Calculated properties

BiBaLiS3 in P21/m by r2SCAN+rVV10 → E(VB) − E(VB−1) 0.18 eV
stetindite (CeSiO4) by r2SCAN → E(VB) − E(VB−1) 0.00 eV
InAsF6 in R-3 by r2SCAN → E(VB) − E(VB−1) 2.53 eV
Rb4GaCl5 in I4 by r2SCAN+rVV10 → E(VB) − E(VB−1) 1.48 eV
CsKIn2I8 in R-3 by r2SCAN+rVV10 → E(VB) − E(VB−1) 0.00 eV
C26H42N4 in P-1 by r2SCAN+rVV10 → E(VB) − E(VB−1) 0.49 eV
Pm2RbF7 in Cmmm by r2SCAN → E(VB) − E(VB−1) 0.00 eV
Nd2GeB2O8 in Pbcn by r2SCAN → E(VB) − E(VB−1) 0.00 eV
Fr2PCl5 in I4mm by r2SCAN+rVV10 → E(VB) − E(VB−1) 1.13 eV
Sn2PtFeTa2 in I-42d by r2SCAN → E(VB) − E(VB−1) 0.00 eV
MgBa2TeO6 in Fm-3m by r2SCAN → E(VB) − E(VB−1) 0.00 eV
PdBa2PH in P21/m by r2SCAN+rVV10 → E(VB) − E(VB−1) 0.40 eV